DFT results

HSE06 predicts that C$_{11}$H$_{13}$N$_3$O$_9$Zn [P-1] has a calculated minimum direct band gap of 4.74 eV and a calculated energy gap including spin-orbit interaction of 4.63 eV. HSE06 gives CrSiF$_6$·4H$_2$O [P2$_1$/c] a calculated minimum direct band gap of 4.57 eV. r²SCAN+rVV10 predicts that KCeBr$_4$ [C2/m] has a calculated minimum direct band gap of 1.04 eV. HSE06 gives SiTe$_2$ [P2$_1$/c] a calculated minimum direct band gap of 1.70 eV, a calculated energy gap including spin-orbit interaction of 1.24 eV and a calculated SOC-corrected minimum direct gap of 1.70 eV.